At the GW (G₀W₀@PBEsol) level, GeSiN2O in P21 shows a calculated minimum direct band gap of 5.736 eV.